[DFT-PBEsol] ZnGePAs (R3m, #160), (11-20) slab, 5.9 Å film: surface formation energy = 0.75 J m⁻²
[DFT-PBEsol] η-AuSn4 (Ccce, #68), (110) slab, 8.6 Å film: surface formation energy = 0.53 J m⁻²
[DFT (LDA)] MgWO4 (I41/amd), (110) surface, 7.1 Å film (remark: doubtful: it includes the strain energy of another functional's geometry): surface formation energy = 0.90 J m⁻²
[SevenNet-0 (machine-learned potential)] B27 TiSi, (001) slab, 10.0 Å film: surface formation energy = 1.97 J m⁻²
[DFT-r2SCAN] La2SSe2 (P-6m2), (11-20) surface, 9.3 Å film (remark: doubtful: it includes the strain energy of another functional's geometry): surface formation energy = 0.52 J m⁻²
[DFT-PBE] δ-WN (P-6m2, #187), (11-20) slab, 10.0 Å film: surface formation energy = 1.67 J m⁻²
[DFT-PBE] MgLuLi2 (Fm-3m), (110) surface, 7.5 Å film: surface formation energy = 0.75 J m⁻²
[MACE-MPA-0 (machine-learned potential)] InGa5P6 (Cm, #8), (010) slab, 11.7 Å film: surface formation energy = 0.68 J m⁻²
[DFT-PBEsol] RuO2 (P4_2/mnm, #136), (100) slab, 6.7 Å film: surface formation energy = 1.70 J m⁻²
[DFT (LDA)] ZnSnN2 (P-6m2, #187), (11-20) slab, 5.4 Å film: surface formation energy = 1.30 J m⁻²
[rigid-ion Morse (force field)] MgNiO2 (R-3m, #166), (11-20) slab, 8.9 Å film: surface formation energy = 2.04 J m⁻²
[PET-OMAD-S (machine-learned potential)] Zr2NbC2N (P-3m1, #164), (10-10) slab, 8.4 Å film: surface formation energy = 3.52 J m⁻²